Crystal	Case	Method	Remark	Bader charge of the Fe atom [e]	Total Bader charge of the ligands [e]	Outward displacement of the Fe atom [Å]	Length of the Fe atom's shortest bond to the surface [Å]	Number of the Fe atom's remaining bonds to the surface
clean (01-12)-oriented α-Fe2O3 slab	top Fe atom (originally bonded to 5 O) carrying 3 HCOO (the surface has 3 H on its O atoms), in-plane supercell area: 1.35 nm2	r²SCAN+rVV10	a state may be metastable	1.89	-2.11	1.20	1.94	3